With LDA, we obtain for Li2CdSiS2Se2 in C2 a volume of 20.9 Å^3/atom. Calculations on Nb3Si5C8 in P3m1 (+2.4% [1-100] uniaxial strain) with r²SCAN yield a density of states within about 0.4 eV of the Fermi energy of 0.320 states/eV per atom, an E_strain of 7.347 meV per atom and a uniaxial stress (tension positive) of 8.344 GPa. With r²SCAN, we obtain for Sc3In3SnSe8 in R-3m (at 4 GPa) a unit-cell edge length a of 7.721 Å, a lattice constant c of 21.44 Å, a density of 5.534 g/cm^3, an average nearest-neighbor distance ⟨d_NN⟩ of 2.755 Å, a shortest In nearest-neighbour distance of 3.030 Å and a longest In bond length in the first coordination shell of 3.051 Å. Calculations on ordered WSe1.25Te0.75 in P3m1 (under biaxial strain of +2% in the (0001) plane, other dimensions fixed) with rev-vdW-DF2 yield an E_strain of 9.445 meV per atom and an avg. in-plane stress (+ = tension) of 3.557 GPa.